DFT results

formula & symmetry & method & remark & formation energy [eV atom⁻¹] \\
\hline
TiMoS2Se2 & P-6m2 & r²SCAN & doubtful: it includes the strain energy of another functional's geometry & -1.03 \\
PbGeBi$_{2}$ & R3m, no. 160 & PET-MAD-S 1.6 (machine-learned potential) & doubtful: it relaxed to a cell whose proportions differ from the given one's by over 8% & 0.24 \\
Ag$_{7}$InO$_{4}$ & P2/m, no. 10 & MACE-MPA-0 (machine-learned potential) & - & -0.23 \\
CuAgCo & P3m1, no. 156 & GGA-PBEsol & not the ground state & 0.29 \\
NbMoCN & P3m1 & DFT-LDA & doubtful: it includes the strain energy of another functional's geometry & -0.79 \\
ordered Na$_{0.5}$K$_{0.5}$Cl & P4/mmm, no. 123 & revPBE & - & -1.83 \\
Zn2SSe & Ima2 & MACE-MPA-0 (machine-learned potential) & - & -0.76 \\
HgCTe2 & R3m & PET-OMAD-S (machine-learned potential) & doubtful: it includes the strain energy of another functional's geometry & 0.86 \\
NbHf$_{2}$TiSi$_{8}$ & Pmm2, no. 25 & GGA-PBE & - & -0.52 \\
PtMo$_{3}$ & Pm-3m, no. 221 & PET-OMat-S (machine-learned potential) & - & -0.10 \\
PdPtNiFe$_{9}$ & Pm, no. 6 & DFT-LDA & doubtful: it includes the strain energy of another functional's geometry & 0.09 \\
Al$_{8}$Cu$_{2}$PtRu & C2, no. 5 & SevenNet-l3i5 (machine-learned potential) & - & -0.47 \\
Al$_{2}$GaInS$_{6}$ & R3, no. 146 & GGA-PBE & doubtful: it includes the strain energy of another functional's geometry & -0.77 \\
NiZrSi$_{4}$ & R-3m, no. 166 & GGA-PBE & - & -0.40 \\
Al$_{2}$NiRh & P4/mmm, no. 123 & PW91 & - & -0.86 \\
CoRuSi$_{4}$ & R-3m, no. 166 & DFT-LDA & doubtful: it includes the strain energy of another functional's geometry & -0.43 \\
Si$_{2}$CO$_{6}$ & C2, no. 5 & GGA-PBEsol & - & -2.23 \\
MgSrH$_{4}$ & P4/mmm, no. 123 & PET-MAD-S 1.6 (machine-learned potential) & - & -0.31 \\
ordered Cd$_{0.75}$Zn$_{0.25}$S & Pm, no. 6 & r²SCAN & - & -0.83 \\
Ni$_{2}$Co$_{3}$Si$_{10}$ & C2/m, no. 12 & r²SCAN & - & -0.43 \\
Al$_{2}$B$_{4}$N$_{5}$Sb & Amm2, no. 38 & revPBE & doubtful: it includes the strain energy of another functional's geometry & -0.23 \\
GaInPAs & Cm, no. 8 & PET-MAD-S 1.6 (machine-learned potential) & - & -0.41 \\
ordered W$_{0.5}$Mo$_{0.5}$O$_{3}$ & P4cc, no. 103 & DFT-LDA & doubtful: it includes the strain energy of another functional's geometry & -2.38 \\
Ge3Si3N8 & Imm2 & PET-MAD-S 1.6 (machine-learned potential) & - & -0.58 \\